Calculated properties

* Sc2Ni12P7 in P-6, neutral Sc vacancy defect (Vac_Sc) (18-fold site), 42-atom simulation cell, with respect to the elemental phases: r2SCAN-L (remark: doubtful: it includes the strain energy of another functional's geometry) ΔE_f 3.24 eV
* LiAg3Br4 in I-42m, neutral Li vacancy defect (Vac_Li), 32-atom simulation cell, with respect to the elemental phases: HSE06 hybrid DFT (remark: doubtful: it includes the strain energy of another functional's geometry) ΔE_f 4.21 eV
* Cd3ZnS4 in Pm, neutral Cd vacancy (site 2 of 6), 32-atom cell, from the pure elements: DFT (PBEsol) (remark: doubtful) ΔE_f 3.89 eV
* Y2CoZn in P4/mmm, neutral Zn vacancy defect (Vac_Zn), 32-atom simulation cell, with respect to the elemental phases: DFT (PBEsol) ΔE_f 1.17 eV
* MoSiC2 in P1, neutral antisite Si on the Mo sublattice (Si_Mo) (site 1 of 3), 24-atom simulation cell, with respect to the elemental phases: HSE06 hybrid DFT (remark: doubtful: it includes the strain energy of another functional's geometry) ΔE_f 0.39 eV
* TaW3Mo2N6 in Cm, neutral Mo vacancy defect (Vac_Mo) (site 1 of 2), 36-atom simulation cell, with respect to the elemental phases: MACE-MPA-0 (machine-learned potential) ΔE_f 0.21 eV
* TiMoS2Te2 in P-6m2, neutral S vacancy defect (Vac_S), 24-atom simulation cell, with respect to the elemental phases: rev-vdW-DF2 ΔE_f 1.32 eV
* CoAl3 in P-3m1, neutral Al vacancy (3-fold site), 36-atom cell, Al-rich: DFT (PBEsol) ΔE_f 1.51 eV
* HfPt3Se6Te2 in P3m1, neutral Pt vacancy defect (Vac_Pt) (site 3 of 3), 36-atom simulation cell, with respect to the elemental phases: r2SCAN+D3(BJ) ΔE_f 2.82 eV
* Sc8C3Se4O in R-3m, neutral Sc vacancy defect (Vac_Sc) (next to 3 C), 32-atom simulation cell, with respect to the elemental phases: optB88-vdW (remark: doubtful: it includes the strain energy of another functional's geometry) ΔE_f 4.85 eV
* ordered HfSe1.25Te0.75 in Pm, neutral H interstitial (H_i), 24-atom simulation cell, with respect to the elemental phases: DFT-LDA (remark: doubtful: it includes the strain energy of another functional's geometry) ΔE_f 0.47 eV
* H-type lanthanum disilicate in P-1, neutral Si vacancy defect (Vac_Si) (site 1 of 4), 44-atom simulation cell, with respect to the elemental phases: r2SCAN meta-GGA ΔE_f 12.01 eV
* CaPt2Zn in C2/m, neutral Zn vacancy defect (Vac_Zn) (site 1 of 2), 36-atom simulation cell, with respect to the elemental phases: DFT (PBEsol) (remark: doubtful: it relaxed to a cell whose proportions differ from the given one's by over 8%) ΔE_f 2.10 eV
* PdGeTe in P2_13, neutral Pd vacancy defect (Vac_Pd), 24-atom simulation cell, with respect to the elemental phases: MS-PBEl (remark: doubtful: it includes the strain energy of another functional's geometry) ΔE_f 2.22 eV
* Nb2WMoSe8 in P1, neutral Se vacancy (site 5 of 8), 24-atom cell, from the pure elements: HSE06 hybrid DFT (remark: doubtful: it includes the strain energy of another functional's geometry) ΔE_f 2.51 eV
* AgGa3Al in P6_3mc, neutral Ga vacancy defect (Vac_Ga) (next to 3 Ag and 9 Ga), 40-atom simulation cell, with respect to the elemental phases: SevenNet-l3i5 (machine-learned potential) ΔE_f 0.12 eV
* Ta5Mo3 in P4/mmm, neutral Mo vacancy defect (Vac_Mo) (site 1 of 2), 32-atom supercell, Mo-rich conditions: HSE06 hybrid DFT (remark: doubtful: it includes the strain energy of another functional's geometry) ΔE_f 3.07 eV
* HfMoN2 in P-6m2, neutral B interstitial, 32-atom cell, from the pure elements: HSE06 hybrid DFT (remark: doubtful: it includes the strain energy of another functional's geometry) ΔE_f 0.86 eV
* BSiPN4 in R3, neutral P vacancy defect (Vac_P), 49-atom simulation cell, with respect to the elemental phases: DFT-LDA (remark: doubtful: it includes the strain energy of another functional's geometry) ΔE_f 8.12 eV
* MnFeNi6 in P4/mmm, neutral Ni vacancy defect (Vac_Ni) (next to 4 Mn and 8 Ni), 32-atom simulation cell, with respect to the elemental phases: r2SCAN meta-GGA (remark: doubtful: it includes the strain energy of another functional's geometry) ΔE_f 1.80 eV
* Sc2Zr2BiAs in I4mm, neutral Sc vacancy defect (Vac_Sc) (9-fold site), 30-atom simulation cell, with respect to the elemental phases: r2SCAN+SOC (remark: doubtful: it includes the strain energy of another functional's geometry) ΔE_f 2.07 eV
* BaAuIn2Si in I4mm, neutral antisite Si on the Au sublattice (Si_Au), 25-atom simulation cell, with respect to the elemental phases: r2SCAN meta-GGA ΔE_f 1.46 eV
* Zr4GaSi in I422, neutral Zr interstitial, 24-atom cell, from the pure elements: r2SCAN meta-GGA ΔE_f 5.02 eV
* ordered LaZn2In0.5Ga1.5 in P-4m2, neutral Zn vacancy defect (Vac_Zn) (site 1 of 3), 30-atom simulation cell, with respect to the elemental phases: HSE06 hybrid DFT (remark: doubtful: it includes the strain energy of another functional's geometry) ΔE_f 1.56 eV